First-principles data

| Compound | System | Functional | Remark | Transition-state energy referenced to the vapor-phase reactant [eV] |
|---|---|---|---|---|
| the reaction CH3CH2OH* → CH3CHOH* + H* on Mo(110) precovered with 5.3 Br per nm² | 1.12 nm² cell | RPBE//rev-vdW-DF2 | the barrier may be too high, as the path starts above the reactants' lowest state; the layer rearranges into a higher form than its reference, and a lower one may exist; any barrier to entering the layer is left out | 1.33 |